Computed values

Q: What does DFT (PBEsol) give for atomic H_ads on the (111) face of Cu (space group Fm-3m, cubic) (unreconstructed, with the B step (close-packed, with a triangular microfacet), on the vicinal (332) surface with terraces 11.7 Å wide, one H per 7.6 Å of step, with H in the terrace's middle, bonded to 2 Cu of the terrace)?
A: The height above the unrelaxed terrace is 1.05 Å and the shortest H-Cu distance is 1.65 Å.